Compound & Symmetry & System & Method & Remark & Result & experimental value \\
\hline
tetragonal VRh$_{4}$Pt$_{4}$ & I4/mmm, no. 139 & - & r²SCAN & - & bulk modulus 274 GPa & - \\
triclinic GaRh$_{2}$V$_{3}$O$_{12}$ & P$\bar{1}$, no. 2 & - & r²SCAN+U & - & heat of formation -1.91 eV/atom & - \\
MgBeTe2 & I-42d & - & evGW0 from r²SCAN & - & lowest direct quasiparticle bandgap at the evGW₀ level 3.69 eV & - \\
BeGeAs2 & I-42d & - & HSE & - & minimum vertical separation between the two lowest conduction bands near the CBM (HSE06, up to 5 eV) 0.00 eV & - \\
tetragonal Sc$_{4}$ZnIn$_{3}$ & P4/mmm, no. 123 & - & r²SCAN & - & largest site-resolved magnetic moment 0.38 μB; magnetization 0.00 T; unsigned degree of spin polarisation at E$_{F}$ 0.00 %; FM stabilisation energy against the most favourable competing order -7 meV per magnetic atom & - \\
PbSi3 & P-4m2 & - & r²SCAN+rVV10 & - & crystal density 5.01 g/cm^3; ΔE vs. competing phases 295 meV per atom; cohesive energy E$_{c}$ 4.09 eV/atom; Fermi-level density of states 0.04 per eV per atom & - \\
rhombohedral Hf$_{2}$Te$_{3}$ & R$\bar{3}$, no. 148 & - & r²SCAN+rVV10 & - & magnetization M 0.00 μB per atom & - \\
AuCa$_{2}$N(001) surface & No. 63 & - & r²SCAN & - & γ$_{surf}$ 0.67 J m-2 & - \\
Cr8Re & I4/mmm & (211) surface & r²SCAN & - & γ$_{surf}$ 3.02 J m-2 & - \\
orthorhombic MgSiAsP & I2$_{1}$2$_{1}$2$_{1}$, no. 24 & - & r²SCAN & - & calculated smallest direct gap 1.56 eV & - \\
SrTe2 & I4/mcm & - & HSE & - & calculated VBM–CBM gap 0.91 eV & - \\
orthorhombic Mg$_{2}$CdSeS$_{2}$ & Cmc2$_{1}$, no. 36 & - & Boltzmann equation in r²SCAN+rVV10 & - & off-diagonal share of the lattice thermal conductivity at 300 K from r2SCAN Boltzmann transport 2.21 %; lattice thermal conductivity anisotropy ratio κ$_{max}$/κ$_{min}$ at 300 K (BTE, r2SCAN) 1.34; lattice thermal conductivity along the least conductive direction at 300 K (BTE, r2SCAN) 5.55 W m⁻¹ K⁻¹; average frequency-normalised phonon linewidth at 300 K (Boltzmann transport, r2SCAN) 1.21 %; orientation-averaged phonon thermal conductivity at 300 K from r²SCAN Boltzmann transport calculations 6.43 W m⁻¹ K⁻¹ & - \\
rhombohedral Sb$_{16}$Te$_{3}$ & R$\bar{3}$m, no. 166 & - & r²SCAN+rVV10 & - & magnetization M 0.00 μB per atom & - \\
C15 TaV$_{2}$ & - & - & r²SCAN+rVV10 & - & calculated VBM–CBM gap 0.00 eV & band gap 0 eV (C-15, a metal, no gap) \\
LiNbO3-type zinc metastannate & R3c, no. 161 & - & Boltzmann equation in r²SCAN & - & off-diagonal share of the lattice thermal conductivity at 300 K from r2SCAN Boltzmann transport 5.09 %; lattice thermal conductivity anisotropy ratio κ$_{max}$/κ$_{min}$ at 300 K (BTE, r2SCAN) 1.15; lattice thermal conductivity along the least conductive direction at 300 K (BTE, r2SCAN) 7.69 W m⁻¹ K⁻¹; average frequency-normalised phonon linewidth at 300 K (Boltzmann transport, r2SCAN) 2.31 %; isotropic average of the lattice thermal conductivity at 300 K at the r2SCAN level 8.07 W m⁻¹ K⁻¹ & - \\
orthorhombic CuGa$_{2}$AsTe$_{2}$ & Cmc2$_{1}$, no. 36 & - & r²SCAN+rVV10 & - & magnetization M 0.00 μB per atom & - \\
rhombohedral Al$_{2}$Hf$_{5}$N$_{3}$ & R$\bar{3}$m, no. 166 & - & r²SCAN & - & crystal density 11.09 g/cm^3; ΔE vs. competing phases 33 meV per atom; cohesive energy E$_{c}$ 6.65 eV/atom; Fermi-level density of states 0.34 per eV per atom & - \\
B-phase vanadium dioxide & - & - & r²SCAN, for the best-conducting or the mean polarisation & above a zero of ε1 at 1.02 eV that is too damped to count & first plasmon energy E$_{p}$ (best-conducting or mean polarisation) 10.94 eV & - \\
monoclinic TiSiO$_{3}$ & C2/m, no. 12 & - & Boltzmann equation in r²SCAN+U+rVV10 & - & wave-like tunneling fraction of the lattice thermal conductivity at 300 K from the Boltzmann transport equation with r2SCAN+U 1.27 %; r2SCAN+U BTE mode-averaged phonon linewidth normalized by frequency at 300 K 0.94 % & - \\
cubic NaO (sodium peroxide) & Pm$\bar{3}$m, no. 221 & - & r²SCAN & - & calculated VBM–CBM gap 0.00 eV & - \\
AgCuAl2Te4 & I-4 & - & an optimally tuned hybrid with spin-orbit coupling & - & calculated VBM–CBM gap 2.27 eV & - \\
monoclinic Ag$_{2}$HgSiSe$_{2}$S$_{2}$ & C2, no. 5 & - & r²SCAN+rVV10 & - & bulk modulus 44 GPa & - \\
orthorhombic CIF$_{3}$ (trifluoroiodomethane) & Cmce, no. 64 & (2 0 3) facet & r²SCAN+rVV10 & - & γ$_{surf}$ 0.10 J m-2 & - \\
La3HfO & Pm-3m & - & Eliashberg theory (on r²SCAN's linear response, with PBEsol's spin-orbit correction) & - & coherence length ξ of the defect-free superconductor from r2SCAN, with any correction for spin-orbit interaction 150 nm; λ⟨ω²⟩ (r2SCAN, with any SOC correction) 96 meV²; ω$_{log}$ (r2SCAN, with any SOC correction) 9.5 meV & - \\
tetragonal LaMn$_{2}$P$_{2}$ & I4/mmm, no. 139 & - & r²SCAN & - & heat of formation -1.05 eV/atom & - \\
LiZrGe & P4/nmm & - & r²SCAN+D4 & - & heat of formation -0.67 eV/atom & - \\
AgRhS2 & R3m & - & HSE & - & valence band complexity factor N$_{v}$*K* from HSE06 4.3; HSE06 hole effective mass along the lightest direction 0.82 mₑ; HSE06 hole effective mass along the heaviest direction 0.95 mₑ; HSE06 minimum direct VB1–VB2 splitting near the VBM 0.18 eV; assured N$_{v}$*K* for holes (HSE06) 4.3; assured hole density-of-states effective mass (HSE06) 2.15 mₑ & - \\
rhombohedral CdAlSbSe & R3m, no. 160 & - & AMSET without the carriers' screening of phonons (r²SCAN's bands fitted to HSE06's, with spin-orbit coupling) & - & polar optical phonon (POP) fraction of intrinsic hole scattering at 600 K 92 %; ratio of the maximum p-type power factor along the best axis to the worst-axis power factor at the same carrier concentration (AMSET, 600 K) 9.9; doping-optimised p-type AMSET power factor along the most favourable axis at 600 K 9.9 μW/(cm K²); electrical conductivity σ computed with AMSET for 10¹⁹ cm⁻³ hole doping at 600 K 68 S/cm; hole drift mobility μ computed using AMSET at a carrier density of 10¹⁹ cm⁻³ and 600 K 42 cm²/Vs & - \\
orthorhombic CaSc$_{2}$O$_{4}$ (calcium scandate) & Pnma, no. 62 & - & G0W0 from r²SCAN & - & calculated direct QP gap minus fundamental QP gap (G_0W_0, SOC included) 0.00 eV & - \\
orthorhombic NaGd$_{4}$S$_{5}$ & Immm, no. 71 & - & Boltzmann equation in r²SCAN & - & off-diagonal share of the lattice thermal conductivity at 300 K from r2SCAN Boltzmann transport 0.00 %; mean fractional phonon linewidth ⟨Γ/ω⟩ at T = 300 K from r²SCAN 0.6 % & - \\
tetragonal Cu$_{2}$BeSnTe$_{4}$ & I$\bar{4}$2m, no. 121 & - & r²SCAN & - & atomic volume 27.0 Å3/atom & - \\
rhombohedral ordered Zr$_{0.75}$Ti$_{0.25}$N & R$\bar{3}$m, no. 166 & - & Meep, on r²SCAN & - & wire grid polarizer contrast ratio at 365 nm 3.4 dB; TM transmittance of the wire-grid polarizer at 365 nm 63 % & - \\